DFT results

At the DFT-r2SCAN level, dissolved Ir in CoSi2 (Fm-3m) (rich limits set by the pure elements or spontaneous vacancies, ignoring other compounds) (remark: this method missed its lab check; this route is in doubt) shows an activation energy for Co-vacancy-mediated diffusion at equilibrium under Co-rich conditions, referenced to the most stable site of 5.12 eV, a Co-rich equilibrium activation enthalpy of diffusion via V_Si, with its most stable site as the zero of energy of 4.50 eV, a Si-rich equilibrium activation enthalpy of diffusion via V_Co, with its most stable site as the zero of energy of 3.26 eV and an activation energy for Si-vacancy-mediated diffusion at equilibrium under Si-rich conditions, referenced to the most stable site of 6.34 eV.